First-principles data

When [Al(C₆H₄O₂)(H₂O)₄]+ in water (octahedral, singlet, ligand bound by 2 phenolic O; ligand, in any protonation state: catecholate) is calculated with B3LYP-D4/C-PCM with no outer waters, the shortest bond length from Al to the ligand's phenolic O is 1.826 Å, the longest bond length from Al to the ligand's phenolic O is 1.832 Å, the shortest bond length from Al to water is 1.932 Å and the longest bond length from Al to water is 1.983 Å.
When aqueous [Al(C6H4O2)(OH)(H2O)3] (octahedral, singlet, ligand bound by 2 phenolic O; ligand, in any protonation state: catecholate) is calculated with B3LYP-D4/C-PCM with no outer waters, the shortest bond length from Al to the ligand's phenolic O is 1.853 Å, the longest bond length from Al to the ligand's phenolic O is 1.859 Å, the bond length from Al to hydroxide is 1.788 Å, the shortest bond length from Al to water is 1.996 Å and the longest bond length from Al to water is 2.043 Å.